| crystal | space group | system | functional | remark | result |
|---|---|---|---|---|---|
| Ta8Nb5 | P-1 | (100) surface, 5.2 Å film | GGA-PBEsol | - | specific surface energy 2.76 J m-2 |
| YLaNa$_2$S$_4$ | P2/m, monoclinic | - | PET-OMat-S (machine-learned potential) | - | V/N 24.4 Å^3/atom |
| ordered Pt$_3$Ge$_{1.5}$Si$_{0.5}$ | C2/m, monoclinic | Pd substituting for Pt (PdPt) (next to 3 Ge, 5 Pt and 2 Si), 1 out of 18 | PET-MAD-S 1.6 (machine-learned potential) | - | ΔE$_{sub}$ -0.07 eV |
| In$_2$Au$_4$Sb(11-20) slab | R-3m, rhombohedral | 7.2 Å thick film | HSE06 | - | theoretical E$_g$ 0.00 eV |
| Cu$_3$Pd$_3$Mg$_2$ | Pmmm, orthorhombic | neutral Cu vacancy (VCu) (next to 4 Cu, 4 Mg and 4 Pd), supercell of 32 atoms | HSE06 | - | N(E) within ~0.4 eV of E$_F$ 0.201 states/eV per atom |
| Al₂CuPtRu₂ (100) surface | Cmmm, #65 | film thickness 8.3 Å | r²SCAN+D3(BJ)-ATM+SOC | - | N(E) within ~0.2 eV of E$_F$ 0.915 states/eV per atom |
| NiCo$_2$Ir | - | (11-20) surface slab, thickness ≈ 8 Å, Pt substituted for the outermost Co | HSE06 | - | theoretical E$_g$ 0.00 eV |
| Pd$_2$ScMg$_2$(11-20) slab | P-3m1, trigonal | 9.0 Å thick film | GGA-PBEsol | - | N(E) within ~0.2 eV of E$_F$ 0.579 states/eV per atom |
| NbLa$_3$O$_7$ | Pnma, orthorhombic | Sr substituting for La (SrLa) (6-fold site), 1 out of 12 | r²SCAN | - | highest spin moment of any atom 0.081 μB |
| Bi$_4$SeS$_2$ | R-3m, rhombohedral | - | r²SCAN+D3(BJ) | - | N(E) within ~0.4 eV of E$_F$ 0.176 states/eV per atom |
| BiSnAg(100) slab | I4mm, tetragonal | 8.4 Å thick film | r²SCAN+D3(BJ)-ATM | - | theoretical E$_g$ 0.00 eV |
| Zn$_3$Cu$_2$(100) slab | Fdd2, orthorhombic | 8.7 Å thick film | HSEsol | - | N(E) within ~0.2 eV of E$_F$ 0.260 states/eV per atom |
| CaCoSi | P4/nmm | (100) surface, 13.5 Å film | HSE06 | doubtful: it includes the strain energy of another functional's geometry | specific surface energy 1.45 J m-2 |
| InAlAsSb | P-4m2 | neutral As vacancy, 32-atom cell, from the pure elements | PBEsol+D3(BJ) | doubtful: it includes the strain energy of another functional's geometry | formation enthalpy 2.89 eV |
| PbIn$_2$ThTe$_4$ | P2/m, monoclinic | Cd substituting for In (CdIn) (site 1 of 2), 1 out of 8 | GGA-PBEsol | - | ΔE$_{sub}$ 0.66 eV |
| Sn$_2$Si$_7$C(11-20) slab | R3m, rhombohedral | 7.7 Å thick film | HSE06 | - | theoretical E$_g$ 0.00 eV |
| ordered Cd$_{0.6}$Hg$_{0.4}$S$_{0.4}$Te$_{0.6}$(010) slab | Cm, monoclinic | 6.6 Å thick film | r²SCAN | - | theoretical E$_g$ 1.57 eV |
| Co$_2$RhFe$_3$(110) slab | P4/mmm, tetragonal | 8.1 Å thick film | HISS | - | N(E) within ~0.2 eV of E$_F$ 0.098 states/eV per atom; electron spin polarization in an energy window around E$_F$ 58.53 %; highest spin moment of any atom 3.477 μB |
| ZrMn$_2$Ge$_2$ | - | (100) surface slab, film thickness ~8 Å, plane indexed on the ordered lattice, Fe replacing the outermost Mn atoms | r²SCAN | - | N(E) within ~0.2 eV of E$_F$ 0.640 states/eV per atom; electron spin polarization in an energy window around E$_F$ -4.08 %; highest spin moment of any atom 3.003 μB |
| Cu2ZnGeS3Te | Cm | neutral Zn-on-Te antisite, 32-atom cell, from the pure elements | HSE06 | doubtful: it includes the strain energy of another functional's geometry | formation enthalpy 1.91 eV |
| ScB$_2$C | Pmma, orthorhombic | P substituting for C (PC), 1 out of 8 | OFR2 | - | N(E) within ~0.4 eV of E$_F$ 0.235 states/eV per atom |
| MoNbSi$_2$C$_4$ | P3m1, trigonal | P substituting for Si (PSi) (site 1 of 2), 1 out of 8 | r²SCAN | - | N(E) within ~0.4 eV of E$_F$ 0.429 states/eV per atom |
| Ge$_3$Bi$_2$S$_6$ | R3m, rhombohedral | - | r²SCAN+rVV10 | - | N(E) within ~0.4 eV of E$_F$ 0.171 states/eV per atom |
| W7Cr6 | R-3m | (10-11) surface, 12.4 Å film | HISS | - | theoretical E$_g$ 0.00 eV |
| ordered Hf$_{0.25}$Zr$_{0.25}$Ti$_{0.5}$S$_2$ | C2/m, monoclinic | ultrathin sheet, 2 monolayers | MACE-MPA-0+D3(BJ) (machine-learned potential) | - | cleavage energy 0.42 J m-2 |
| BiCuSrS$_3$(010) slab | P2$_1$/m, monoclinic | 3.9 Å thick film | r²SCAN | - | mean nearest-neighbour distance 2.424 angstrom; extent of the slab's atomic coordinates along the surface normal 2.270 angstrom; minimum atomic pair distance r$_{min}$ 2.239 angstrom |
| gamma-magnesium orthosilicate | - | Sb substituting for Mg (SbMg), 1 out of 16 | r²SCAN | - | cell spin magnetic moment 1 μB; highest spin moment of any atom 0.190 μB |
| Na4BaAs2 | R-3m | - | GGA-PBEsol | - | electron effective mass m* 0.08 m_e |
| Ca2CoMoO6 | I4/m | - | LDA | - | theoretical E$_g$ 0.00 eV |
| hafnium monoxide | P-62m, hexagonal | - | SCAN+rVV10 | - | V/N 12.1 Å^3/atom |
| Pd$_3$V$_2$(110) slab | I4/mmm, tetragonal | 5.7 Å thick film | HISS | - | N(E) within ~0.2 eV of E$_F$ 0.610 states/eV per atom |
| InAgAu$_2$Sb | P3m1, trigonal | - | r²SCAN | - | enthalpy of formation -0.05 eV per atom |